According to DFT (r2SCAN), Ti on C's site at the 90° Shockley partial in carbon (C) in Fd-3m (Burgers vector 1/6⟨112⟩, line along ⟨110⟩, glide plane (111), core structure: glide set, with the double-period reconstruction, one defect per 10.1 Å of line) has a distance from Ti to its nearest atom (at the core, charge 0) of 1.87 Å, a Löwdin charge of Ti (at the core, charge 0) of 0.95 e, a distance of its best site from the core's centre (charge 0) of 2.3 Å and an excess Voronoi volume of its best site in the clean core (charge 0) of 9.0 %.